Crystal & Space group & Method & Result \\
\hline
KZnAs & No. 187 & HSE06 & calculated Eg^dir 1.24 eV; calculated energy gap including spin-orbit interaction 1.04 eV \\
CsK2BSe3 & No. 59 & r2SCAN+rVV10 & absolute value of eQV_zz/h at the potassium nucleus 2.75 MHz; highest ν_NQR(K) 1.39 MHz; principal EFG component Vzz at the B site 2.23 ×10²¹ V/m²; quadrupole asymmetry parameter for boron 0.07; absolute value of eQV_zz/h at the boron nucleus 2.19 MHz; highest ν_NQR(B) 1.10 MHz \\